Compound & Symmetry & Method & Remark & Result \\
\hline
LaSc2S3 & P-3m1 & DFT-LDA & - & volume 18.9 Å³ per atom \\
Pt4AuCu & P4/mmm & DFT (PBEsol) & - & volume 14.7 Å³ per atom \\
Na2HOCl & P21/m & HSE06+BSE & - & binding energy of the first direct exciton 1.115 eV; optical gap (lowest bright exciton) 4.540 eV; n(589 nm) with excitonic effects 1.697 \\
InHf2Ti & P4/mmm & r2SCAN meta-GGA & without LO-TO splitting & highest-frequency Γ mode without LO–TO splitting 241 cm^-1 \\